Simulation summary

Within r2SCAN+rVV10, C₂₈H₁₈N₄O₈Zn₂ in P-1 is found to have a conduction-band effective mass at 17° from [110] of 2.0 m₀ and a conduction-band effective mass at 8° from [1−10] of 11 m₀.
Within r²SCAN, Zn₄AuAg₃La₂ in P-4m2 is found to have an absorptive part of the interband relative permittivity at 3 eV of 4.6 and an absorptive part of the interband relative permittivity at 5 eV of 6.6.
Ga₂CuRbBr₈ in P-3 was studied in r2SCAN+rVV10, where its E(VB) − E(VB−1) equals 0.00 eV.
Au₂PtSr₃ in Cmmm was studied in r²SCAN, where its CIELAB lightness equals 72, its CIE 1976 a* coordinate equals 1, its CIE b* equals 0.00 and its chroma (C*ab) equals 1.
Within r²SCAN, BaZnGa6 in P4/mmm is found to have a D(EF) of 0.25 per eV per atom.
MoNbTa₄ in C2/m was studied in r²SCAN, where its absorptive part of the interband relative permittivity at 3 eV equals 19 and its absorptive part of the interband relative permittivity at 5 eV equals 17.
Within r2SCAN+rVV10, C14H24CuN2O10S4 in P-1 is found to have a hydrostatic pressure coefficient of the energy gap of -9.7 meV/GPa, a calculated derivative of the band gap with respect to ln V of 0.15 eV, a calculated dE_g^dir/d ln V of 0.10 eV and a bulk modulus −V(∂P/∂V) of 15.7 GPa.
Within r2SCAN+rVV10, Zn₃Sb₂(NH₃)₁₂S₈·2NH₃ in P-1 is found to have an elastic stiffness C11 of 16.9 GPa, an elastic stiffness C12 of 12.4 GPa, an elastic stiffness C13 of 10.6 GPa, an elastic stiffness C22 of 23.5 GPa, an elastic stiffness C23 of 13.6 GPa and an elastic stiffness C33 of 29.8 GPa.
L12 Rh₃V was studied in r²SCAN, where its rigidity modulus equals 170 GPa, its elastic modulus equals 425 GPa, its Poisson's ratio σ equals 0.25, its mass per unit volume equals 11.1 g/cm³, its bulk modulus −V(∂P/∂V) equals 280 GPa and its universal elastic anisotropy index equals 0.36.
Within r2SCAN shifted to the HSE06 gap, NaSr2PuO6 in P21/c is found to have a principal refractive index at 589 nm (axis inclined 9° to c) of 2.10, a b-axis refractive index at 589 nm of 2.12 and a n (λ = 589 nm, E nearly ⊥ bc) of 2.13.
Sn₂FeF₆ in P-1 was studied in r2SCAN+U+rVV10, where its in-plane electron effective mass equals 1.1 m₀, its electron effective mass mn* (density of states) equals 1.8 m₀, its conduction band effective density of states Nc at 300 K equals 5.9e+19 per cm³, its gap to the next-higher conduction band in the same spin channel equals 0.24 eV, its hole density-of-states effective mass equals 25 m₀ and its 300 K effective density of valence-band states NV equals 3.1e+21 per cm³.
Cu₂Pd₉Rh in P4/mmm was studied in r²SCAN, where its formation enthalpy equals -0.01 eV/atom.